According to rev-vdW-DF2, Ti(CH2)(CH3)Cp2 adsorbed on Si/Ti-terminated C54-TiSi2(131) (axes a < b < c) (remark: this method missed its lab check) has a formation energy relative to Ti(s), CH4(g) and H2(g) of 9.92 eV.
According to r2SCAN-D4//ωB97X-D3(BJ), the gas-phase ion-pair formation e⁻ + La(iPr-fmd)2 → La(iPr-fmd)⁺ (rearranged) + iPr-fmd⁻ + e⁻ (iPr-fmd: N,N'-diisopropylformamidinato) (remark: not checked against measurements) has a reaction threshold energy from thermochemistry at 0 K of 7.11 eV.
According to r²SCAN, wurtzite GaN with B on 12.5% of the cation sites (stress-free, one quasi-random Ga42B6N48 cell) (remark: not checked against measurements; functionals disagree widely) has a k_t^2 of 0.0 %.
According to rev-vdW-DF2, CCHCHCHCCHO_ads on iridium (211) has a net adsorbate charge (Bader partitioning of the electron density) of -0.84 e, a work function shift on adsorption at 1 adsorbate per 1.09 nm² of -0.76 eV and a top harmonic vibrational frequency of the adsorbed species of 3046 cm-1.
According to r2SCAN-D4//PBE0-D3(BJ), the gas-phase reaction SbMe2(NEt2) → SbMe2 + NEt2 (remark: not checked against measurements) has a bond dissociation enthalpy, ΔH_298 of 189.8 kJ mol⁻¹.
According to r2SCAN+rVV10, the reaction O-H* + SiMe3(NHSiMe3) → O-SiMe2(NHSiMe3)* + CH4 (first ligand exchange) on α-cristobalite SiO2(101) slab with 4.9 single Si–OH groups per square nanometer of surface (1.63 nm² surface cell) (remark: charges from the smooth valence density) has an atoms-in-molecules (Bader) charge on the reacting oxygen in the activated complex of -1.53 e, an atoms-in-molecules (Bader) charge on the reacting hydrogen in the activated complex of 0.31 e, an atoms-in-molecules (Bader) charge on the reacting silicon in the activated complex of 2.87 e and an atoms-in-molecules (Bader) charge on the reacting carbon in the activated complex of -0.52 e.
According to r2SCAN-D4//ωB97X-D3(BJ), the gas-phase dissociative ionization e⁻ + RhH(CO)3 → Rh(CO)3⁺ + H + 2 e⁻ (remark: not checked against measurements) has a reaction threshold energy from thermochemistry at 0 K of 10.68 eV.
At the DD-RSH-CAM level, germanium replacing aluminum in YAl3N4 (space group Cm, #8) (ordered-alloy cell, site 2a, N coordination number 4, mean interatomic distance to these N atoms 1.96 Å) (remark: this method missed its lab check) shows a trap level E_t − E_v (+1/-1) of 3.39 eV and a trap depth E_c − E_t (+1/-1) of 0.88 eV.
According to RPBE-D3//r2SCAN+rVV10, SiH2Cl2 on clean amorphous InGaZnO4 (coverage 0.86 per nm², reacted: split into SiH2Cl (on O and Zn) and Cl (on Ga), 1 Si-Cl bond opened) (remark: not checked against measurements; one small patch, and a learned potential made the glass; other products may be lower) has a reactive chemisorption energy, gas-phase reference (negative = exothermic) of -2.40 eV.
According to r2SCAN with a full core hole, an O atom (neighbours Zn at 1.87 Å (which has 3 O), Ga at 1.88 Å (5 O), Zn at 2.09 Å (4 O), In at 2.36 Å (6 O); 2.41 Å from the defect) at an O vacancy (charge +2; the missing O was bonded to 1 Ga and 3 Zn; nearest metals Zn at 2.2 Å, Zn at 2.4 Å, Ga at 2.7 Å, Zn at 2.9 Å and In at 3.5 Å) in amorphous mixed oxide of indium, gallium and zinc in the atomic proportions 1:2:1 (remark: such values missed their lab check; a learned potential made the glass) has a defect-induced shift of the same atom's O K-edge onset of 0.11 eV and an O K-edge XAS centroid shift vs. the same atom in the defect-free structure of -0.29 eV.
At the r²SCAN level, C on P's site in zinc-blende InP (space group F-43m) (in its lowest form at each charge) shows a principal value of the isotropic elastic dipole tensor, P, for q = -1 and E_F = E_VBM (positive = expansive) of -9.5 eV.
According to HSE06-D3(BJ)//r2SCAN+rVV10 with a CCSD(T) cluster correction, the reaction CH3* + H* → CH4(g) (recombinative desorption) at two bonded surface atoms (Ge-CH3 and Sn-H) on otherwise H-covered Ge(110) (1.36 nm² cell) (remark: r2SCAN+rVV10 missed its lab check on barriers; a higher saddle may lie on the way; the surface rearranged as it relaxed) has an activation energy of 2.35 eV and an E_a,rev (from adsorbed products) of 1.87 eV.
At the DD-PBE0 on HSE06 geometries level, interstitial hydrogen in MgO (space group Fm-3m, #225) (charge 0, spin 1/2, about Td symmetry, nucleus: H with 4 Mg at 1.86 to 1.87 Å and 4 O at 1.92 to 1.93 Å, part of the defect and with the most spin) (remark: this charge is never the stable one) shows an isotropic ¹H HFCC a_iso of 1250 MHz, a ¹H anisotropic hyperfine constant b (A∥ = a + 2b) of 0.00 MHz and an integrated spin magnetization in the atom's Voronoi volume of 0.522 electrons.
At the optB88-vdW//rev-vdW-DF2 level, NH2 adsorbed on the Mo(110) surface precovered with 1.1 × 10^14 C6H6/cm² (1.75 nm² surface supercell) (remark: the same calculation in rev-vdW-DF2 missed its lab check on clean surfaces) shows a formation energy ΔE_f with respect to gaseous NH3 and H2 of -1.20 eV.
At the r2SCAN on HSE06 geometries level, the hydrogen-nitrogen pair (H_i–N_i) in m-HfO2 (charge -1, spin 1/2, about C1 symmetry, nucleus: O with 3 Hf at 2.03 to 2.06 Å, 4.36 Å from the atom with the most spin) (remark: this charge is never the stable one; in a test radical the isotropic part was over 25% off the all-electron value) shows a ¹⁷O isotropic hyperfine coupling constant of -11.4 MHz and an anisotropic ¹⁷O hyperfine coupling constant b (A∥ = a + 2b) of -4.33 MHz.
At the r2SCAN with semicore states level, an O atom (bonded to 2 In and 1 Ga at 1.80 to 2.16 Å) in non-crystalline In-Ga oxide of metal composition In:Ga = 1:1 (non-defective cell, melt-quench realization 4) (remark: such values missed their lab check; a learned potential made the glass) shows a ¹⁷O quadrupole coupling C_Q (eQV_zz/h) of 4.52 MHz.
According to r²SCAN, Te-substituted GaN (P63mc, N-site dopant fraction 2.08%, dopant density 9.2×10²⁰ cm⁻³) (neutral dopants in a periodic supercell, undoped r2SCAN lattice parameters, without SOC) (remark: not checked against measurements) has an Ω_cell × rms electron–dopant matrix element M_kk′ for k and k′ 0.61 Å⁻¹ apart at 1.21 eV from the band edge of 91 eV Å³.
According to optB88-vdW//rev-vdW-DF2, the surface reaction C6H6(ads) → cyclo[CCHCHCHCHCH](ads) + H(ads) on W(110) (remark: not checked against measurements) has a reaction energy E_rxn, non-interacting separate adsorbates of -0.04 eV.
According to r2SCAN + Boltzmann transport with a constant mean free path, Chevrel-phase TlMo6S8 (r2SCAN-relaxed structure) (remark: not checked against measurements) has a three-axis average of the transverse orbital MR at a field-mean free path product of 100 T nm of 2.5 %, a three-axis average of the transverse orbital MR at a field-mean free path product of 1000 T nm of 54 %, a relative resistivity change from orbital motion in a longitudinal magnetic field, averaged over three axes at Bℓ = 100 T nm of 1.6 % and a relative resistivity change from orbital motion in a longitudinal magnetic field, averaged over three axes at Bℓ = 1000 T nm of 33 %.
According to r²SCAN, B3-type GaN with cation-site occupancies of 12.5% Mg and 12.5% Zr (zero pressure, one Ga36Mg6Zr6N48 SQS) (remark: not checked against measurements) has a cell parameter a of 4.587 angstrom.
According to transition-state theory on rev-vdW-DF2//r2SCAN+rVV10, the reaction Hf(MeCp)2Me(OMe) → C14H19HfO* + H* (by C-H scission; Hf(MeCp)2Me(OMe) = methoxo(methyl)bis(methylcyclopentadienyl)hafnium) at a full inhibitor layer of butanethiol (bound by BuSH → C4H9S* + ½ H2; 5.7 per nm²), less one molecule per cell, on bare Ru(0001) (1.57 nm² cell, gas at 10 Pa) (remark: not checked against measurements; an unconfirmed saddle; assumes that the H is carried off; with estimated vibrations) has a log10 of the site-normalised net rate (s⁻¹) at 150 °C, parallel reactions not considered of -21.1, a log10 of the site-normalised net rate (s⁻¹) at 250 °C, parallel reactions not considered of -17.9 and a log10 of the site-normalised net rate (s⁻¹) at 350 °C, parallel reactions not considered of -15.7.
According to optB88-vdW on rev-vdW-DF2 geometries, an ordered monolayer of the phosphonic acid C11H23O3P (R-PO(OH)2 → RPO3H* + ½ H2, R = undec-10-enyl) on bare Cu(111) (3.64 molecules per nm², 1 per cell) (remark: not checked against measurements; noisy by about 0.05 eV) has a substrate work function before coating of 5.08 eV.
According to r²SCAN, Sb on Si's site at the perfect screw dislocation in Si (space group Fd-3m) (Burgers vector 1/2⟨110⟩, line along ⟨110⟩, core structure: glide set, reconstructed with a double period, one defect per 15.4 Å of line) has a Sb nearest-neighbour distance at the dislocation core (q = +1) of 2.57 angstrom, a Loewdin partial charge of the antimony atom at the dislocation core, for overall defect charge +1 of 0.29 e, a distance of the lowest-energy site from the dislocation core centre, charge state +1 of 2.8 angstrom and a Voronoi excess volume, before segregation, of its most favourable core site at charge +1 of 4.8 %.
According to PBEsol on HSE06 geometries, the vacancy-hydrogen pair (V_Al–H_i) in corundum (Al2O3) (charge 0, spin 1, about C1 symmetry, nucleus: O with 4 Al at 1.87 to 2.01 Å, 2.5 Å from the atom with the most spin) (remark: the ground state is unsure) has a ¹⁷O isotropic hyperfine coupling constant of -5.19 MHz, an anisotropic ¹⁷O hyperfine coupling constant b (A∥ = a + 2b) of -10.9 MHz and an integrated spin magnetization in the atom's Voronoi volume of 0.134 electrons.